Calculated properties

Fe2SiO4 (Pnma), element: Fe | harmonic phonons (r2SCAN+U, with PBEsol+U's Born charges) | single-axis r.m.s. atomic displacement √⟨u²⟩ of Fe at T = 0 K (r2SCAN with Hubbard U): 0.0427 angstrom | single-axis r.m.s. atomic displacement √⟨u²⟩ of Fe at T = 298 K (r2SCAN with Hubbard U): 0.078 angstrom
CuCdBS3 (Cc), (110) surface | r2SCAN+rVV10 (remark: may be polar) | surface formation energy: 0.7 J m-2